First-principles data

Task: estimate the vdW-DF-cx result for MgCdTeS (space group No. 8) (remark: doubtful).
Answer: reciprocal of the direction-averaged inverse hole effective mass 0.645 m_e

Task: estimate the r2SCAN+SOC result for WReS$_2$Te$_2$ (space group No. 8) (remark: doubtful: it includes the strain energy of another functional's geometry).
Answer: E$_{form}$ -0.32 eV/atom

Task: estimate the r²SCAN result for Ba$_2$AgAuAs$_2$ (barium silver gold arsenide) (space group No. 187).
Answer: cell volume per atom 27.7 A^3/atom

Task: estimate the TM result for a Ge-on-Pt substitution (site 1 of 2) in D0c Pt$_3$Al (16.7% Ge).
Answer: density of electronic states g(E) within roughly 0.4 eV on either side of the Fermi level 0.451 states/eV per atom

Q: What does WC give for the (100) surface of LaRhGeO (space group P4/nmm) (6.2 Å film)?
A: The work function Φ is 3.32 eV.

Q: What does PBEsol give for a neutral vacancy on the Se sublattice (next to 2 Cu) in a sheet of Cu$_2$Sb$_2$Se$_5$ (36-atom cell)?
A: The density of electronic states g(E) within roughly 0.4 eV on either side of the Fermi level is 0.445 states/eV per atom.

Q: What does SevenNet-0 (machine-learned potential) give for Ba3Si2GeO9 (space group R-3m)?
A: The cell volume per atom is 12.6 A^3/atom.

Task: estimate the HISS result for La2AsSe (space group I41/amd).
Answer: density of electronic states g(E) within roughly 0.4 eV on either side of the Fermi level 0.316 states/eV per atom

Q: What does MVS give for Fe$_{10}$B$_4$GaGe (space group No. 97)?
A: The magnetization M is 1.54 μB/atom.

Task: estimate the HSE06 result for SrZnAsF (space group P4/nmm).
Answer: a-axis lattice constant 4.116 Å, unit-cell edge length c 9.176 Å, ρ 5.275 g/cc, mean distance to the closest neighbouring atom 2.530 Å and average bond length from As to its 4 closest atoms 2.573 Å

Task: estimate the HSE06 result for CeRuSi$_3$ (cerium ruthenium silicide) (space group No. 107).
Answer: density of electronic states g(E) within roughly 0.4 eV on either side of the Fermi level 0.479 states/eV per atom

Q: What does HSE06 give for the (010) face of HfRuSi (hafnium ruthenium silicide) (space group No. 62) (8.1 Å film) (remark: doubtful: it includes the strain energy of another functional's geometry)?
A: The surface energy σ is 2.84 J m⁻².

Q: What does HSE12s give for a (100) film of intermetallic Ni$_2$AuZn (about 8 Å thick (on the ordered crystal's own axes), with Cu for the outermost Au)?
A: The computed energy band gap is 0.00 eV.

As measured, bulk AuAl (phase not stated) has a band gap of 0 eV (metallic, no gap).
Task: estimate the r²SCAN result for an intermetallic AuAl(100) slab (space group No. 129) (10.6 Å film).
Answer: computed energy band gap 0.00 eV

Task: estimate the HSE06 result for intermetallic Y$_3$Cu$_9$ZnGa$_5$ (space group No. 15) (far pair).
Answer: density of electronic states g(E) within roughly 0.4 eV on either side of the Fermi level 0.389 states/eV per atom

Task: estimate the PET-OMat-S (machine-learned potential) result for intermetallic LaZr$_2$Sn (space group No. 63).
Answer: incompressibility 61 GPa